| Formula | Case | Theory | Result |
|---|---|---|---|
| second intermediate in the aqueous oxidation of the Si-Si bond of SiF3-SiH3 (a cluster model of silicon) by H2O2 with F⁻ | 3 further explicit waters, etchant at 1 mol/L, its parts already together, multistep oxidation; at this point: adduct | ωB97M-V/SMD//B3LYP-D4 | WBI(Si–Si_leaving) 0.79; central Si atomic charge (IAO) 1.66 e; leaving Si atom charge (IAO) 0.19 e; Wiberg bond index of the newly formed Si–O bond 0.50 |
| first intermediate in the aqueous cleavage of the Si-Si bond of Si(OH)3-SiH2SiH3 (a cluster model of silicon) by water | 3 further explicit waters, in pure water, associative path; at this point: adduct | ωB97M-V/SMD//B3LYP-D4 | WBI(Si–Si_leaving) 0.87; central Si atomic charge (IAO) 1.54 e; leaving Si atom charge (IAO) 0.09 e |
| first intermediate in the aqueous oxidation of the Si-Si bond of SiF3-SiH2OH (a cluster model of silicon) by H2O2 | 3 further explicit waters, etchant at 1 mol/L, multistep oxidation; at this point: adduct | ωB97M-V/SMD//B3LYP-D4 | WBI(Si–Si_leaving) 0.87; central Si atomic charge (IAO) 1.60 e; leaving Si atom charge (IAO) 0.79 e; Wiberg bond index of the newly formed Si–O bond 0.30 |
| first intermediate in the aqueous cleavage of the Si-Si bond of SiH(OH)2-SiH3 (a cluster model of silicon) by F⁻ with NH4⁺ | 3 further explicit waters, etchant at 1 mol/L, its parts already together, associative path; at this point: adduct | ωB97M-V/SMD//B3LYP-D4 | WBI(Si–Si_leaving) 0.90; central Si atomic charge (IAO) 1.26 e; leaving Si atom charge (IAO) 0.28 e; Wiberg bond index of the newly formed Si–F bond 0.37 |